Computed values

Task: estimate the r2SCAN+rVV10 result for NbP$_2$Se$_7$ (space group C2/m).
Answer: formation enthalpy -0.34 eV per atom

Task: estimate the r2SCAN result for the (100) surface of KIn3 (space group I-4m2).
Answer: surface energy σ 0.37 J/m^2

Q: What does r2SCAN give for Cr$_5$Sn$_2$S$_6$ (space group P$\bar{3}$m1)?
A: The formation enthalpy is -0.62 eV per atom.

Task: estimate the r2SCAN result for Co6Ag3C (space group Fmmm) (remark: the magnetic order is undecided).
Answer: total magnetic moment per atom 1.09 Bohr magnetons per atom

Task: estimate the r2SCAN result for BaCa$_2$MnPHF$_4$ (space group R3m).
Answer: ρ$_{calc}$ 3.65 g/cm^3 and energy of cohesion 4.63 eV per atom

Q: What does r2SCAN+U give for Fe$_3$RhO$_6$ (space group R3)?
A: The bulk modulus B$_0$ is 222 GPa.

Q: What does r2SCAN give for the (100) surface of Mo2N (space group Fd-3m)?
A: The surface energy σ is 2.30 J/m^2.

Task: estimate the r2SCAN result for BaFeTe$_3$ (space group Cmcm).
Answer: total magnetic moment per atom 0.00 Bohr magnetons per atom

Task: estimate the r2SCAN+rVV10 result for the (100) Sn$_4$SbSe$_7$ surface (space group Cm).
Answer: surface energy σ 0.33 J/m^2

Task: estimate the r2SCAN result for K$_2$GeSi$_3$O$_9$ (space group P6$_3$/m).
Answer: total magnetic moment per atom 0.00 Bohr magnetons per atom

Q: What does r2SCAN+U give for Ba6Ni3Sc2IrO18 (space group P3m1)?
A: The ρ$_{calc}$ is 6.57 g/cm^3 and the energy above the convex hull of competing phases is 44 meV/atom.

Q: What does r2SCAN give for the (10-13) surface of Y2NiAs2 (space group P63/mmc) (no spin)?
A: The WF is 3.91 eV.

Q: What does r2SCAN+U+rVV10 give for V(AsO$_4$)F (space group Cm)?
A: The calculated minimum vertical gap between the valence and conduction bands is 1.27 eV.

Task: estimate the r2SCAN result for Bi2Fe4O9 (space group Pbam).
Answer: G-modulus 45 GPa and elastic modulus 115 GPa

Q: What does r2SCAN+U give for zinc manganite (space group I4$_1$/amd)?
A: The formation enthalpy is -1.97 eV per atom.
Measurements on it find a formation enthalpy of -1337 kJ/mol (hetaerolite, 298.15 K).

Q: What does r2SCAN+rVV10 give for Ta$_3$Bi$_5$ (space group P6/mmm)?
A: The ρ$_{calc}$ is 11.88 g/cm^3, the energy above the convex hull of competing phases is 253 meV/atom, the energy of cohesion is 4.47 eV per atom and the electronic DOS g(E$_F$) is 0.41 per eV per atom.